Simulation summary

| Compound | Symmetry | System | Theory | Result |
|---|---|---|---|---|
| Mo2Co3Pt3 | Pmmm | - | r²SCAN | density of states at the Fermi level 0.986 states/eV per atom; spin polarisation near the Fermi level 42.80 %; largest spin moment on one atom 1.485 μB |
| InPb4Te5 | I4/mmm | -3% uniaxial strain along [100], other dimensions held | r²SCAN | mean distance to the nearest neighbour 3.190 Å; shortest distance from Pb to its first shell of neighbours 3.190 Å; longest distance from Pb to its first shell of neighbours 3.283 Å |
| AlMn₂ErAs | I4mm | - | SevenNet-0 (machine-learned potential) | lowest optical phonon at the zone centre (negative if imaginary) 91.07 cm⁻¹ |
| Al₃CuIr | P3m1 | -2.4% (101̄0) biaxial strain | PBEsol | density of states within about 0.2 eV of the Fermi level 0.206 states/eV per atom |
| Sn₂CGe | Pmn2₁ | - | PET-MAD-S 1.6 (machine-learned potential) | volume 21.5 Å³/atom |
| InN | P6₃/mmc | - | PBEsol | shear modulus (Hill average) 41.95 GPa; Young's modulus (Hill average) 116.1 GPa; energy relative to the wurtzite structure 334.6 meV/atom; Poisson's ratio (Hill average) 0.383 |
| NiPtFeMn | Pmmm | +2.25% shear deformation between [100] and [010] | SCAN | net moment 0.00 μB/atom |
| FeBrCl | - | sheet | PBE+U | ionization energy 6.49 eV |